{"formula": "cuprous telluride", "sg": "C2/m, #12", "xc": "r2SCAN+D3(BJ)", "shortest distance from Cu to another atom [Å]": 2.481}